Cu1 O2 S1 Si1 (Pmc2₁) was studied in r2SCAN+D3(BJ) (remark: doubtful: two programs disagree under rVV10), where its b equals 6.059 Å and its c equals 7.991 Å. Ba2LaAsO6 (Fm-3m) was studied in SOGGA (remark: doubtful), where its directionally averaged hole effective mass (harmonic mean) equals 1.646 m_e. Al3 As2 In1 Sb2 (R3m) was studied in HSE06 (remark: without LO-TO splitting), where its top zone-centre optical mode equals 368 cm-1. Ag2 S1 Se3 Si1 Zn1 (Pmn2₁) was studied in PBEsol, where its ΔHf equals -0.38 eV per atom. Ni1 Ru1 W2 (Pmm2) (uniaxially strained by +2% along [001]) was studied in HSE06, where its minimum optical phonon frequency ω_min at the Γ point (imaginary modes negative) equals 49.35 cm-1. Hg3 Mg1 S4 (P3m1) was studied in r2SCAN, where its volume per atom equals 25.2 Å³ per atom. Cu2 Pb1 S2 Se1 (Imm2) was studied in HSE06, where its ΔHf equals -0.28 eV per atom. Within optPBE-vdW, hexagonal germanium selenide is found to have a ΔHf of -0.26 eV per atom. Measurements on GeSe (Pnma) find a formation enthalpy of -50.3 kJ/mol, or -0.26066 eV/atom (298.15 K).